Calculated properties

Formula; System; Functional; Remark; Result
gaseous CoH(CO)2; -; ωB97M-V//ωB97X-D3(BJ); the singlet is spin-contaminated, so the true gap may be twice this; relative energy of the singlet (triplet taken as zero) 41.4 kJ mol⁻¹
gaseous Ni(CH3O)(acac); acac: acetylacetonate; PBE0-D3(BJ)//ωB97X-D3(BJ); the singlet is spin-contaminated, so the true gap may be twice this; relative energy of the singlet (triplet taken as zero) 33.0 kJ mol⁻¹
gaseous Mo(CH3O)Cl3; -; PW6B95-D3(BJ)//ωB97X-D3(BJ); the singlet is spin-contaminated, so the true gap may be twice this; relative energy of the singlet (triplet taken as zero) 32.7 kJ mol⁻¹
gaseous IrBr3; -; ωB97M-V//PBE0-D3(BJ); a ground state's spin is unsure; "relative singlet energy (triplet reference) 18.6 kJ mol⁻¹; energy of the quintet relative to the triplet 27.7 kJ/mol"
gaseous Mo(HCOO)(OH)I2; -; PBE0-D3(BJ)//ωB97X-D3(BJ); the singlet is spin-contaminated, so the true gap may be twice this; relative energy of the singlet (triplet taken as zero) 34.9 kJ mol⁻¹
gaseous MoOF2; -; PBE0-D3(BJ)//ωB97X-D3(BJ); the singlet is spin-contaminated, so the true gap may be twice this; relative energy of the singlet (triplet taken as zero) 28.3 kJ mol⁻¹
gaseous Mo(NH2O)(OH)Cl2; -; ωB97M-V//ωB97X-D3(BJ); the singlet is spin-contaminated, so the true gap may be twice this; relative energy of the singlet (triplet taken as zero) 35.3 kJ mol⁻¹
gaseous Co(OC6H5)(CO)2; -; ωB97M-V//ωB97X-D3(BJ); a ground state's spin is unsure; relative energy of the singlet (triplet taken as zero) 16.3 kJ mol⁻¹
gaseous MoH2(HCOO)Cp; -; r2SCAN-D4//ωB97X-D3(BJ); a ground state's spin is unsure; relative energy of the singlet (triplet taken as zero) 0.8 kJ mol⁻¹
gaseous Mo(HCOO)(OH)Cl2; -; ωB97M-V//ωB97X-D3(BJ); the singlet is spin-contaminated, so the true gap may be twice this; relative energy of the singlet (triplet taken as zero) 36.1 kJ mol⁻¹
gaseous ReHCl4; -; PW6B95-D3(BJ)//ωB97X-D3(BJ); "the singlet is spin-contaminated, so the true gap may be twice this; strong spin-orbit coupling is left out"; relative energy of the singlet (triplet taken as zero) 27.7 kJ mol⁻¹
gaseous Mo(OH)2Cl2; -; PW6B95-D3(BJ)//ωB97X-D3(BJ); the singlet is spin-contaminated, so the true gap may be twice this; relative energy of the singlet (triplet taken as zero) 33.1 kJ mol⁻¹
gaseous Mo(NH2NH)Cl3; -; r2SCAN-D4//ωB97X-D3(BJ); the singlet is spin-contaminated, so the true gap may be twice this; relative energy of the singlet (triplet taken as zero) 39.4 kJ mol⁻¹
gaseous Mo(HCOO)(OH)Br2; -; ωB97M-V//ωB97X-D3(BJ); the singlet is spin-contaminated, so the true gap may be twice this; relative energy of the singlet (triplet taken as zero) 35.8 kJ mol⁻¹
gaseous Rh(acac); acac: acetylacetonate; ωB97M-V//ωB97X-D3(BJ); "the singlet is spin-contaminated, so the true gap may be twice this; a ground state's spin is unsure"; relative energy of the singlet (triplet taken as zero) 2.5 kJ mol⁻¹
gaseous MoHCl3; -; PW6B95-D3(BJ)//ωB97X-D3(BJ); the singlet is spin-contaminated, so the true gap may be twice this; relative energy of the singlet (triplet taken as zero) 35.0 kJ mol⁻¹